Simulation summary

Calculations on SnPbSe2 in P6_3mc, no. 186 with BEEF-vdW (remark: without LO-TO splitting) yield a top optical phonon of 186 cm-1.